Calculated properties

With rev-vdW-DF2, we obtain for Rh(cyclo[C(CHCH₃)CHCHCHCH])(chd) adsorbed on Rh(100) (chd: 1,3-cyclohexadiene) (remark: a bond is so stretched that an adsorbate may be little more than its pieces; an adsorbate's ring lies on the surface, and has nearly left its metal) a shortest bond from adsorbate Rh to surface Rh of 2.50 angstrom, a shortest C–Rh bond length between adsorbate and surface of 2.12 angstrom, a shortest H–Rh bond length between adsorbate and surface of 1.94 angstrom, a d(Rh–C) in the adsorbate of 2.07 angstrom, a maximum C–C bond distance in the adsorbate of 1.53 angstrom and a d(C–H) in the adsorbate of 1.14 angstrom.